WC predicts that the neutral W_{i} defect in CuInW2O8 (P2) (24 atoms per supercell, pure elements as reference) (remark: doubtful: it includes the strain energy of another functional's geometry) has a formation energy of 2.97 eV.